1. Cr8MnZn3Se16 in R3m: r2SCAN bulk modulus 78 GPa
2. Al3PtRhNiZr3 in P-6: r2SCAN bulk modulus 158 GPa
3. Fe7Mn2Hf3 in R-3m: r2SCAN bulk modulus 133 GPa
4. Sc3Pt2In3 in P-62m: r2SCAN bulk modulus 102 GPa
5. Ga4IrRu3 in Pmmm: r2SCAN bulk modulus 231 GPa
6. Ga2Rh4CoFe in P4/mmm: r2SCAN bulk modulus 219 GPa
7. Al3IrCa2 in P63/mmc: r2SCAN bulk modulus 84 GPa
8. BiSn3Zn4Sr2 in P-4m2: r2SCAN bulk modulus 50 GPa
9. PdNb2Ta8 in C2/m: r2SCAN bulk modulus 201 GPa
10. coesite (silicon(IV) oxide): r2SCAN bulk modulus 105 GPa; vs experiment: bulk modulus 101 GPa (coesite)
11. BaMoAs2O8 in P-3: r2SCAN+U bulk modulus 48 GPa
12. silver metaborate in I-42d: r2SCAN bulk modulus 209 GPa
13. Ga2Ir4La3 in C2/m: r2SCAN bulk modulus 114 GPa
14. Mo2Cr3B4 in P21/c: r2SCAN bulk modulus 293 GPa
15. Sr2CoB10 in Pbam: r2SCAN bulk modulus 160 GPa
16. cesium silicofluoride in Fm-3m: r2SCAN bulk modulus 20 GPa
17. (O2)SnF5 in C2: r2SCAN+rVV10 bulk modulus 28 GPa
18. Hf4C2AsTe in P-6m2: r2SCAN bulk modulus 165 GPa
19. V2Co3Ni3 in Pmmm: r2SCAN bulk modulus 200 GPa
20. HoOs2 in P63/mmc: r2SCAN bulk modulus 231 GPa
21. FeMnY2Ge2C in Cm: r2SCAN bulk modulus 98 GPa
22. In4YCaO8 in R3m: r2SCAN bulk modulus 132 GPa
23. neodymium orthotantalate in C2/c: r2SCAN bulk modulus 148 GPa
24. AgRh3Y4 in P4/mmm: r2SCAN bulk modulus 100 GPa
25. Ni2MnV in P4/mmm: r2SCAN bulk modulus 169 GPa
26. PtPd4Ti in Cmmm: r2SCAN bulk modulus 200 GPa
27. Zn5VTi4 in Pmmm: r2SCAN bulk modulus 115 GPa
28. Ba2N2S in C2/c: r2SCAN+rVV10 bulk modulus 48 GPa
29. Ga9ZrSc2 in P4/mmm: r2SCAN bulk modulus 90 GPa
30. La2Pt4Al5 in Fmmm: r2SCAN bulk modulus 124 GPa
31. V2CaBa2Si4O14 in P1: r2SCAN+U bulk modulus 77 GPa
32. Re4Al11 in P-1: r2SCAN bulk modulus 161 GPa